First-principles data

Within r²SCAN, Ba2 In1 Li2 in C2/c (remark: the magnetic order is undecided) is found to have a magnetic moment of 0.18 μB per atom. Within r²SCAN, Li1 O6 Ti3 in Cm (remark: the magnetic order is undecided) is found to have a magnetic moment of 0.10 μB per atom. Within rev-vdW-DF2, B2 Ca1 O6 Zr1 in R3̄ is found to have a magnetic moment of 0.00 μB per atom. Within r²SCAN, Ca3Zn in Cmcm is found to have a magnetic moment of 0.04 μB per atom. ZrFe4Al8 in I4/mmm was studied in r²SCAN, where its magnetic moment equals 0.49 μB per atom. Cu1 Ir2 Sc3 in Cmmm was studied in r²SCAN, where its magnetic moment equals 0.00 μB per atom. CuGeON in Pmc21 was studied in HSE, where its magnetic moment equals 0.00 μB per atom. S-phase MgCuAl₂ was studied in r²SCAN, where its magnetic moment equals 0.00 μB per atom.